{"compound": "K₂Zn₃Cd₅P₂As₄", "space_group": "Fmm2", "method": "hybrid DFT (HSE06)", "crystal density [g cm⁻³]": 5.069, "avg. NN distance r_NN [Å]": 2.730, "unit cell dimension a [Å]": 8.638, "b lattice parameter [Å]": 8.754, "unit-cell parameter c [Å]": 20.76, "average distance from the K site to its 20 nearest neighbors [Å]": 3.996}
{"compound": "Zn₄SSeTe₂", "space_group": "C2/m", "method": "DFT (r2SCAN)", "crystal density [g cm⁻³]": 6.355, "avg. NN distance r_NN [Å]": 2.644, "unit cell dimension a [Å]": 13.05, "b lattice parameter [Å]": 3.840, "unit-cell parameter c [Å]": 6.646, "angle β between the conventional lattice vectors a and c [deg]": 99.90}
{"compound": "CO₂", "space_group": "Cmce", "method": "r2SCAN+rVV10", "crystal density [g cm⁻³]": 1.808, "avg. NN distance r_NN [Å]": 1.161, "smallest first-neighbour distance of carbon [Å]": 1.161, "longest center-to-vertex distance in the C coordination polyhedron [Å]": 1.161, "measured": "CO2 (solid, Pa-3): density 1.565 g/cm³ (193 K)"}
{"compound": "C₈H₁₈As₂O₄", "space_group": "C2/m", "method": "r2SCAN+D3(BJ)", "crystal density [g cm⁻³]": 1.631, "avg. NN distance r_NN [Å]": 1.146, "unit cell dimension a [Å]": 12.98, "b lattice parameter [Å]": 6.867, "unit-cell parameter c [Å]": 8.036, "angle β between the conventional lattice vectors a and c [deg]": 111.2}
{"compound": "Na₂Sb₂SeS₃", "space_group": "C2/m", "method": "hybrid DFT (HSE06)", "crystal density [g cm⁻³]": 4.042, "avg. NN distance r_NN [Å]": 2.696, "unit cell dimension a [Å]": 13.86, "b lattice parameter [Å]": 8.089, "unit-cell parameter c [Å]": 8.228, "angle β between the conventional lattice vectors a and c [deg]": 124.2}
{"compound": "NaTe", "space_group": "P6₃/mmc", "system": "under 0.5 GPa", "method": "DFT (r2SCAN)", "remark": "doubtful: the cell's symmetry or starting geometry may have kept it from a lower structure", "crystal density [g cm⁻³]": 3.979, "avg. NN distance r_NN [Å]": 3.142, "average distance from the Na site to its 6 nearest neighbors [Å]": 3.196}
{"compound": "VPt₂", "space_group": "I4₁/amd", "method": "DFT (PBEsol)", "crystal density [g cm⁻³]": 17.23, "avg. NN distance r_NN [Å]": 2.664, "unit cell dimension a [Å]": 3.854, "unit-cell parameter c [Å]": 22.90, "average distance from the V site to its 12 nearest neighbors [Å]": 2.705}
{"compound": "Hf₂Nb₃AlN₆", "space_group": "Amm2", "method": "DFT (r2SCAN)", "crystal density [g cm⁻³]": 9.637, "avg. NN distance r_NN [Å]": 2.180, "unit cell dimension a [Å]": 5.427, "b lattice parameter [Å]": 3.000, "unit-cell parameter c [Å]": 15.81, "average distance from the Al site to its 6 nearest neighbors [Å]": 2.145}
{"compound": "Nb₃CrAl₂C₂", "space_group": "P3m1", "method": "DFT (r2SCAN)", "crystal density [g cm⁻³]": 6.207, "avg. NN distance r_NN [Å]": 2.278, "unit cell dimension a [Å]": 3.054, "unit-cell parameter c [Å]": 13.53, "average distance from the Nb site to its 3 nearest neighbors [Å]": 2.177}
{"compound": "RuMn₃Ag₂", "space_group": "Pm", "method": "DFT (PBEsol)", "crystal density [g cm⁻³]": 9.286, "avg. NN distance r_NN [Å]": 2.616, "unit cell dimension a [Å]": 4.584, "b lattice parameter [Å]": 4.497, "unit-cell parameter c [Å]": 4.763, "angle β between the conventional lattice vectors a and c [deg]": 118.7}
{"compound": "CH₄N₂O", "space_group": "P2₁/c", "method": "HSE06+D3", "crystal density [g cm⁻³]": 1.398, "avg. NN distance r_NN [Å]": 1.092, "b lattice parameter [Å]": 6.317, "unit-cell parameter c [Å]": 12.39, "angle β between the conventional lattice vectors a and c [deg]": 90.21, "mean radius of the first coordination shell around the oxygen site [Å]": 1.220}
{"compound": "VFeCoGa", "space_group": "F4̄3m", "system": "ε_[001] = -1.6%, uniaxial", "method": "DFT (PBEsol)", "crystal density [g cm⁻³]": 8.623, "avg. NN distance r_NN [Å]": 2.451, "smallest first-neighbour distance of vanadium [Å]": 2.451, "longest center-to-vertex distance in the V coordination polyhedron [Å]": 2.451, "average Poisson strain [%]": 0.712}
{"compound": "CSi₇", "space_group": "I4̄2m", "method": "DFT (r2SCAN)", "crystal density [g cm⁻³]": 2.527, "avg. NN distance r_NN [Å]": 2.096, "unit cell dimension a [Å]": 5.173, "unit-cell parameter c [Å]": 10.24, "average distance from the C site to its 4 nearest neighbors [Å]": 1.947}
{"compound": "BaIrCu₂", "space_group": "R3̄m", "method": "DFT (r2SCAN)", "crystal density [g cm⁻³]": 8.793, "avg. NN distance r_NN [Å]": 2.625, "unit cell dimension a [Å]": 4.298, "unit-cell parameter c [Å]": 16.17, "average distance from the Ir site to its 6 nearest neighbors [Å]": 2.500}
{"compound": "Ti₄SiC₂N₃", "space_group": "R3m", "method": "DFT (r2SCAN)", "crystal density [g cm⁻³]": 5.004, "avg. NN distance r_NN [Å]": 2.049, "unit cell dimension a [Å]": 2.955, "unit-cell parameter c [Å]": 37.61, "average distance from the Si site to its 6 nearest neighbors [Å]": 1.979}
{"compound": "PrAuO3", "space_group": "R-3c", "method": "DFT (PBEsol)", "crystal density [g cm⁻³]": 9.623, "avg. NN distance r_NN [Å]": 2.176, "unit cell dimension a [Å]": 5.944, "unit-cell parameter c [Å]": 13.06, "average distance from the Au site to its 6 nearest neighbors [Å]": 2.163}